Calculated properties

With PBE0-D3(BJ)//ωB97X-D3(BJ), we obtain for the gas-phase dissociative electron attachment e⁻ + MeOCH2CH2OMe → CH3OCHCH2OCH3⁻ (as loosely held pieces) + H (parent molecule: 1,2-dimethoxyethane) (remark: not checked against measurements) a thermodynamic threshold (T = 0 K) of 2.69 eV.
Calculations on the gas-phase dissociative ionization e⁻ + CMe4 → CH2tBu⁺ (rearranged) + H + 2 e⁻ (parent molecule: neopentane) with ωB97M-V//ωB97X-D3(BJ) yield a thermodynamic threshold (T = 0 K) of 10.71 eV.
Calculations on H⁺ ejection from gaseous CH2FCH=CH2 under electron impact (products: CH2FCHCH + H⁺ + 2 e⁻) (parent molecule: 3-fluoropropene) with PBE0-D3(BJ)//ωB97X-D3(BJ) yield a thermodynamic threshold (T = 0 K) of 18.25 eV.
Calculations on the gas-phase dissociative electron attachment e⁻ + Al(Me-amd) → Al + Me-amd⁻ (Me-amd: N,N'-dimethylacetamidinato) with PBE0-D3(BJ)//ωB97X-D3(BJ) (remark: not checked against measurements) yield a thermodynamic threshold (T = 0 K) of 2.66 eV.
Calculations on the gas-phase dissociative electron attachment e⁻ + As(OEt)2 → As(OEt) + OEt⁻ with ωB97M-V//ωB97X-D3(BJ) (remark: not checked against measurements) yield a thermodynamic threshold (T = 0 K) of 1.43 eV.
With B2GP-PLYP-D3(BJ)//ωB97X-D3(BJ), we obtain for dissociative ionization of gaseous SiCl2(OSiH3) by electron impact to give SiCl2, rearranged SiH3O⁺ and 2 outgoing electrons (remark: not checked against measurements) a thermodynamic threshold (T = 0 K) of 10.02 eV.
Calculations on the gas-phase ion-pair formation e⁻ + MoHCl4 → MoHCl3⁺ + Cl⁻ + e⁻ with ωB97M-V//ωB97X-D3(BJ) (remark: not checked against measurements) yield a thermodynamic threshold (T = 0 K) of 7.62 eV.
With CCSD(T)//ωB97X-D3(BJ), we obtain for the gas-phase reaction e + SbCl5 → SbCl4 + Cl⁺ + 2e (remark: not checked against measurements) a thermodynamic threshold (T = 0 K) of 15.44 eV.